First-principles data

1. amorphous InGaZnO4, O atom (neighbours Ga at 1.87 Å (which has 5 O), In at 1.99 Å (5 O), In at 2.17 Å (6 O); 2.56 Å from the defect) at an O vacancy (charge +2; the missing O was bonded to 2 In and 2 Ga; nearest metals In at 2.2 Å, Ga at 2.3 Å, Ga at 2.4 Å, In at 2.7 Å and Ga at 3.3 Å): r2SCAN with a full core hole (remark: such values missed their lab check; a learned potential made the glass) ΔE_onset (O K-edge XAS, relative to the same atom without the defect) -0.81 eV, O K-edge absorption centroid shift relative to the same atom without the defect -0.09 eV
2. amorphous In-Ga-O with In:Ga = 1:2, O atom (neighbours Ga at 1.94 Å (which has 5 O), In at 2.20 Å (6 O), In at 2.22 Å (5 O), In at 2.46 Å (5 O); 1.55 Å from the defect) at an O vacancy (charge 0; the missing O was bonded to 2 In and 1 Ga; nearest metals Ga at 1.6 Å, In at 1.7 Å, In at 2.7 Å, In at 2.9 Å and Ga at 3.4 Å): r2SCAN with half a core hole (remark: such values missed their lab check; a learned potential made the glass) ΔE_onset (O K-edge XAS, relative to the same atom without the defect) -0.91 eV, O K-edge absorption centroid shift relative to the same atom without the defect -0.81 eV
3. amorphous In-Zn-O with In:Zn = 2:1, O atom (of those within 4 Å) whose 1s level changes most at an O vacancy (charge 0): r2SCAN with half a core hole (remark: such values missed their lab check; a learned potential made the glass; some sites may ionize in a larger cell; some sites aren't minima in HSE06; some sites include a lasting rearrangement of the glass) ΔE_onset(O K-edge), defect minus pristine at the same atom, mean of 7 sites bonded to 3 In -0.60 eV, chemical shift of the O K-edge NEXAFS onset from the same atom's defect-free value, mean across the 6 sites with 3 In and 1 Zn in the first coordination shell -0.18 eV, ΔE_onset(O K-edge), defect minus pristine at the same atom, mean of 5 sites bonded to 4 In -0.54 eV, O K-edge absorption centroid shift relative to the same atom without the defect, averaged over 23 sites -0.20 eV, shift in the center of gravity of the O K-edge absorption spectrum relative to the same atom in the defect-free structure, lowest value among 23 sites -0.62 eV, shift in the center of gravity of the O K-edge absorption spectrum relative to the same atom in the defect-free structure, highest value among 23 sites 0.08 eV